When copper [I4/mmm, #139] is calculated with SevenNet-l3i5 (machine-learned potential), the energy relative to the P63/mmc structure is 26.73 meV/atom.
When IrRu [P4/mmm, #123] (+1.5% shear strain between [001] and [110]) is calculated with revPBE, the density of states within about 0.2 eV of the Fermi level is 0.959 states/eV per atom, the mean Fermi velocity is 6.574 10⁵ m/s, the energy relative to the unstrained cell is 2.609 meV/atom and the shear stress is 3.919 GPa.
We ran DFT-PBEsol on ZnHgSeTe [P3m1, #156] (on the lattice of CdZnSeTe) and found that its mean distance to the nearest neighbour is 2.538 Å and its mean distance from the Hg site to its 4 nearest neighbours is 2.689 Å.
We ran DFT (LDA) on In2TlScCl6 [Fm-3m] (at 8 GPa) and found that its theoretical band gap is 1.12 eV.
We ran DFT-r2SCAN on a 2D slab of Bi2SeTe2 (+2% uniaxial strain in its plane, at right angles to a shortest lattice vector) and found that its hole mass (harmonic mean over directions) is 0.558 m_e.
We ran PBE+D3(BJ) on WNbS3Te [P3m1, #156] (+0.8% biaxial strain in the (0001) plane) and found that its strain normal to the (0001) plane is -0.233 %.
We ran DFT-PBE on carbon dioxide [Fd-3m, #227] and found that its bulk modulus is 212 GPa. In the lab, CO2 (Pa-3) shows a bulk modulus of 6.35 GPa (150 K, adiabatic).
We ran PET-OMat-S+D3(BJ) (machine-learned potential) on LiICl2 [R-3m, #166] (at 3 GPa) and found that its volume is 25.5 Å³/atom.